HSE06 run on CoCu8 (I4/mmm, no. 139), (100) face, slab thickness = 11.3 Å (remark: doubtful: it includes the strain energy of another functional's geometry) finished: surface energy = 1.54 J/m2
MS-PBEl run on W6Mo (I4/mmm, no. 139), (101) face, slab thickness = 9.4 Å (remark: doubtful: it includes the strain energy of another functional's geometry) finished: surface energy = 4.11 J/m2
optB88-vdW run on HfZr5C4 (C2/m), (100) surface, 20.8 Å film (remark: doubtful: it includes the strain energy of another functional's geometry) finished: surface energy = 1.69 J/m2
r2SCAN run on Co4CuSe8 (F-43m), (001) surface, 4.9 Å film finished: surface energy = 0.45 J/m2